DFT results

aluminum in place of an zirconium atom in amorphous Ni₅₀Zr₅₀, average over sites / r2SCAN meta-GGA (remark: a learned potential made the glass) / Q_B(Al) 0.93 e / Bader region volume of the Al atom 11.8 Å^3 / Al magmom 0.0 Bohr magnetons / shortest interatomic distance from Al 2.48 Å
CHNH* dissociation to CNH* and H* on Mo/Si-terminated t-MoSi₂(110) / RPBE//rev-vdW-DF2 (remark: a much lower path may exist) / forward barrier E_a,fwd, referenced to the adsorbed reactant 1.30 eV
4-layer WSe₂ slab in the AbA CaC AcA CaC stacking configuration, stacking order: bottom → top, anions: uppercase / HSE06-D3(BJ) on r2SCAN+rVV10 geometries (remark: not checked against measurements) / electrostatic potential step Δφ across the slab (vacuum above minus below) 45.9 mV / P_2D (out of plane, positive upward) 0.406 pC/m
HfO2, recoiling O atom, monoclinic baddeleyite structure, axes a < b < c, β = 99°, bonded to 4 Hf, 192-atom cell at 0 K, kicked along [1 0.07 0.37], 61° from pointing at a bonded neighbour, on a line that passes 0.9 Å from the O atom 2.8 Å ahead / r2SCAN molecular dynamics (remark: not checked against measurements) / stored energy of the relaxed damage for a recoil energy of 27.1 eV 5.12 eV / stored energy of the relaxed damage for a recoil energy of 29.7 eV 4.95 eV
bond scission of adsorbed Al(C₂H₅)₃F that gives Al(C₂H₅)₂F* and C₂H₅* on the Al-terminated (110) surface of Al₃Ti / harmonic transition-state theory on RPBE//rev-vdW-DF2 / log10 of the forward rate coefficient in s⁻¹ at 200 °C 4.8 / log10 of the forward rate coefficient in s⁻¹ at 300 °C 6.0 / log10 of the forward rate coefficient in s⁻¹ at 400 °C 6.9 / log10 of the reverse rate constant in s⁻¹ at 300 °C, per site at unit coverages 4.9
an O vacancy near the interface of amorphous Al2O3 on ZnO(11-20), 5.5 Å into the ZnO from interface 1, total charge +1, reaction: H in the O vacancy → the vacancy + H on a nearby anion / r2SCAN meta-GGA (remark: one path at one site in one model; not checked against measurements) / activation energy of the forward reaction 1.88 eV
O + F system (two neutral atoms in free space), most stable electronic state found, E = 0 for the dissociated atoms / scalar-relativistic Hartree-Fock (remark: not checked against measurements) / two-body interaction energy at 0.07 Å separation 9413.9 eV / two-body interaction energy at 0.1 Å separation 5606.8 eV / two-body interaction energy at 0.125 Å separation 3929.5 eV / two-body interaction energy at 0.15 Å separation 2881.8 eV / two-body interaction energy at 0.2 Å separation 1716.7 eV / two-body interaction energy at 0.25 Å separation 1128.2 eV
anatase TiO2 with 2 Y for Ti and 1 O vacancy in 16 formula units, lowest arrangement found, stress-free, space group P1, the ideal anatase cell's axes a ≤ b / DFT (PBEsol) (remark: the same calculation in r2SCAN+rVV10 missed its lab check; the anatase cell is probably only metastable; functionals disagree on whether it's polar; the cell is polar, so this may be a frozen ferroelectric's response) / soft-mode frequency ω_s in the a direction 142 1/cm / soft-mode frequency (E ∥ b) 171 1/cm / soft-mode wavenumber along c 296 1/cm / fraction of the a-axis ionic permittivity due to the soft mode 0.12 / soft-mode share of the b-axis lattice permittivity 0.10 / Δε_soft/ε_ion along c 0.10
zinc-blende GaAs (F-43m), Pt on Ga's site, net spin 0 μB at charge -1 and 1 μB at charge -2 / r2SCAN meta-GGA (remark: the spin is unsure; a lower electronic state was found; other motions may carry the capture; such barriers missed their lab check, and real ones can be far lower) / nonradiative hole capture barrier in the Marcus approximation, charge state -2 before capture 0.88 eV
hydroxylated bixbyite In₂O₃(111) (3.4 bridging OH nm⁻²), reaction O-InMe2* + O → O-InMe(CH2)* + OH (hydrogen abstraction by a radical; following O-H* + InMe3 → O-InMe2* + CH4; the grafted In is bonded to one O and one OH of the surface), lateral cell area of 1.78 nm² / RPBE//r2SCAN+rVV10 (remark: not checked against measurements) / energy of the separated products relative to the separated reactants -0.20 eV
adsorbed Rh(cyclo-CH₂CHCHCHCHCH) on the (111) facet of rhodium / optB88-vdW//rev-vdW-DF2 (remark: the same calculation in rev-vdW-DF2 missed its lab check) / formation energy with Rh(s), CH₄(g) and H₂(g) as reference states 5.62 eV
a-InGaZnO₄ cooled at a rate of 3 × 10¹² K/s, O atom (bonded to 3 In and 1 Zn; to 4 In without the defect; 3.20 Å from the defect) at an O vacancy (charge +2; the missing O was bonded to 1 In, 1 Ga and 2 Zn; nearest metals Zn at 2.2 Å, In at 2.5 Å, Ga at 2.7 Å, Zn at 3.0 Å and In at 3.5 Å) / r2SCAN meta-GGA (remark: not checked against measurements; a learned potential made the glass; includes a lasting rearrangement of the glass; without the cell's charged background, about 0.2 eV higher per unit of positive charge; with the core hole its sign may differ) / initial-state O 1s core-level shift (CLS) from the mean O binding energy in the defect-free film 0.50 eV / O 1s binding energy shift in the initial-state approximation, relative to the same atom without the defect -0.27 eV
α-quartz GeO2 (P3121), interstitial Cu / DD-RSH-CAM (remark: a lower state may be missing; a further charge may be stable; this method missed its lab check) / lowest stable defect charge state 0.00 e
Sc in place of Al paired with a vacancy of N at the 180° domain wall on (10-10) in wurtzite AlN, the zigzag inversion boundary IDB*, charge +1, defect at (0.333, 0.667, 0) and (-0.333, 0.333, 0) of the non-polar parent's cell, one defect per 185 Å² of wall / LDA on r2SCAN+rVV10 geometries (remark: not checked against measurements; uncorrected for its images' field, which can attract the wall) / binding energy of the defect to the domain wall, positive for attraction 0.341 eV / absolute value of the defect energy difference between the two domains 0.000 eV
Si3N4 on the polar faces of Al0.25Ga0.75N, N atom (bonded to 3 Ga at 1.86 to 1.87 Å; 5.6 Å from the defect's centre; 0.8 Å into the Al0.25Ga0.75N from the interface at the N face (000-1) of Al0.25Ga0.75N) at an N vacancy (charge -1; 1.4 Å into the amorphous Si3N4 from the interface at the N face (000-1) of Al0.25Ga0.75N) in a stack / HSE06 hybrid DFT (remark: one small model of the interface) / ground-state IAO charge of N -0.92 e
Si₃N₄ in non-crystalline form, reaction Si-N + NH3 → Si-NH2 + H-N of one molecule with one Si-N bond, one 1.65 Å bond screened for low saddle-point and product energies, nearest neighbours 4 N for the attacked Si and 3 Si for the leaving N, whose remaining bonds lie 118° and 132° from this one / r2SCAN+rVV10 (remark: barely checked against measurements; a learned potential made the glass; probably about 0.2 eV too low, to judge by coupled cluster on molecules; the attacked bond doesn't fully break) / transition state energy E_TS (referenced to the free gas and pristine glass) 0.58 eV / E_TS − E(lowest state of the molecule beside the bond) 1.33 eV
Al(acac) adsorbed on Ni(111), acac: acetylacetonate / optB88-vdW//rev-vdW-DF2 (remark: the same calculation in rev-vdW-DF2 missed its lab check) / E_form using solid Al and CH₄, H₂O and H₂ gases as references 1.78 eV
Si, As–vacancy pair (As_Si–V_Si), charge-state-specific ground-state geometry / HSE06 hybrid DFT / (0/+1) donor level above the valence band 0.20 eV / ∂(ε(+1/0) − E_VBM)/∂P -22 meV/GPa / pressure coefficient of the depth of the (+1/0) charge transition level below the conduction band edge 5 meV/GPa
gas-phase dissociative ionization e⁻ + VEtCl3 → VEtCl2⁺ + Cl + 2 e⁻ / r2SCAN-D4//ωB97X-D3(BJ) (remark: not checked against measurements) / E_th (thermochemical, 0 K) 11.52 eV
interstitial C at the coincidence interface of C54 TiSi2(001) with Ru(0001), one solute per 0.79 nm² of interface, 1:3 commensurate surface cells, twist angle 29.9°, in-plane strains of 2% and 1.4% in Ru, axes chosen so that a < b < c / r2SCAN meta-GGA (remark: not checked against measurements; an idealized interface, with no sites tried inside the Ru) / lowest segregation energy relative to an interstitial site in bulk TiSi₂ (negative = favored) -0.72 eV
AlN(10-10) with 1 ML NH₂ atop surface Al and 1 ML H atop surface N (one per site), band of the Al-N stretch of NH2 bonded to Al (mixed with the motion of the slab's own bonds; one mode per cell) at the reacting site after the step N-H* + SiMe3(NMe2) → N-SiMe3* + HNMe2, A_cell = 0.9 nm² / DFT (PBEsol) (remark: not checked against measurements; the product may have lower forms) / infrared intensity I_⊥ (per cell, field perpendicular to the surface plane) 17 km/mol
interstitial O at the coincidence interface of NiAl(110) with Ru(0001), one solute atom per 0.93 nm², matched at 8:15 surface cells, rotated by 30°, Ru strained by -0.2% and -2.2% / RPBE (remark: the same calculation in r2SCAN missed its lab check; an idealized interface, with no sites tried inside the Ru; the conductor would break within itself first) / effect of solute on work of separation, per solute atom, Rice-Wang (positive = cohesion-enhancing, negative = embrittling), NiAl-side fracture surface carrying the solute -1.87 eV
gas-phase dissociative ionization e⁻ + SiHMe2 → SiHMe + CH3⁺ + 2 e⁻ / ωB97M-V//ωB97X-D3(BJ) (remark: not checked against measurements) / E_th (thermochemical, 0 K) 12.37 eV
fluorinated wurtzite ZnO(0001), with 5.6 bridging F per nm², etch step *ZnF + HF(g) → *ZnF-F + H (on 1 O) (HF splitting its H-F bond), site with one O having initial d(O–Zn) = 1.93, 1.93, 1.93, 1.98 Å, cell area 1.08 nm² / r2SCAN+rVV10 (remark: the polar slab has an unscreened field; charges from the smooth valence density) / transition-state Bader charge summed over all atoms of the incoming gas -0.11 e / total Bader charge Q of the gas-derived atoms in the adsorbed-product structure -0.17 e
reaction NiCl2* + SiH3* → NiCl* + SiH3Cl* on Ni-terminated δ-Ni2Si(100) (axes b < a < c) / harmonic transition-state theory on RPBE//rev-vdW-DF2 (remark: further bonds break past the saddle) / common logarithm of the rate constant of the forward reaction in s⁻¹ per site, at 200 °C and unit coverages 2.7 / common logarithm of the rate constant of the forward reaction in s⁻¹ per site, at 300 °C and unit coverages 4.6 / common logarithm of the rate constant of the forward reaction in s⁻¹ per site, at 400 °C and unit coverages 5.9 / log10 of the reverse rate constant in s⁻¹ at 300 °C, per site at unit coverages 7.2
Nb₅Pd₄P₄ (I4/m), r2SCAN-optimized geometry / r2SCAN+SOC + Boltzmann transport with a constant mean free path (remark: not checked against measurements) / transverse ordinary magnetoresistance Δρ/ρ_0 (three-axis mean, B × mean free path = 100 T·nm) 2.4 % / transverse ordinary magnetoresistance Δρ/ρ_0 (three-axis mean, B × mean free path = 1000 T·nm) 67 % / longitudinal Lorentz-force magnetoresistance Δρ/ρ_0 (three-axis mean, B × mean free path = 100 T nm) 0.94 % / longitudinal Lorentz-force magnetoresistance Δρ/ρ_0 (three-axis mean, B × mean free path = 1000 T nm) 21 %
wurtzite GaN (P63mc), Na on Ga's site, charge -2, no free-carrier scattering, 1e20 defects/cm³, averaged over directions / r2SCAN + T-matrix and Boltzmann transport (remark: this method missed its lab check on dopants that give free carriers; the defect's scattering is probably a little low) / lattice thermal conductivity κ_L at 300 K for a boundary mean free path of 20 nm 17.5 W/(m K) / lattice thermal conductivity κ_L at 300 K for a boundary mean free path of 100 nm 40.9 W/(m K) / lattice thermal conductivity κ_L at 300 K for a boundary mean free path of 1000 nm 78.4 W/(m K)
O-vacancy defect near the interface of an amorphous Al₂O₃ film on amorphous InGaZn₄O₇, 3.7 Å from interface 1 in a-InGaZn₄O₇, coordinated by 1 In and 3 Zn / HISS (remark: one site in one model; shallow levels aren't counted; a lower structure may be missing) / stable defect charge at E_F − E_V = 0, with E_V that of a-InGaZn₄O₇ 2 e / most stable charge state when E_F lies at the CBM of a-InGaZn₄O₇ 0.00 e
MgO, substitutional C on the O site (C_O), charge-state-specific ground-state geometry / DD-r2SCAN (remark: the supercell may bias an open shell's anisotropy; not checked against measurements) / minimum eigenvalue of the elastic dipole tensor P(q = -1), electron chemical potential at the VBM (positive for a defect that expands the host) 6.7 eV / middle eigenvalue of the elastic dipole tensor, charge state -1, E_F at the valence band maximum (positive for lattice expansion) 13.0 eV / largest principal elastic dipole component, q = -1, Fermi level referenced to and set at the VBM (positive sign for lattice dilation) 13.0 eV
reaction H₂O₂ + Si(SiH₃)₃(OSiH₃) → H₂O + Si(SiH₃)₂(OSiH₃)₂ in aqueous solution, undissociated solutes at 1 mol L⁻¹ in pure water, no explicit solvent molecules / PBE0-D3(BJ)/SMD//B3LYP-D4 (remark: checked against only a few measurements) / free energy of reaction ΔG_r (T = 25 °C) -489.6 kJ mol⁻¹
the second intermediate in the aqueous cleavage of the Si-N bond of Si(NHSiH3)2(NH2)-NH2 (a cluster model of silicon nitride) by HF2⁻, 3 further explicit waters, etchant at 1 mol/L, associative path; at this point: adduct / B3LYP-D4/C-PCM / d(Si–N) for the bond to the leaving group 1.997 Å / Si-F bond length (entering group) 1.741 Å / angle subtended at the central atom by the added group and the leaving group 179 °
amorphous TiO2 with 4.1 OH per nm², HfCl4 adsorbed on a full inhibitor layer of pyridine (bound by pyridine + H* → C5H6N*; 1.4 per nm²), less one molecule per cell,, 1.46 nm² cell, gas at 10 Pa / transition-state theory on optB88-vdW//r2SCAN+rVV10 (remark: not checked against measurements; one patch of a glass that a learned potential made; with estimated vibrations) / log10(θ) at adsorption-desorption equilibrium for the intact molecule, 250 °C, reactions ignored 0.0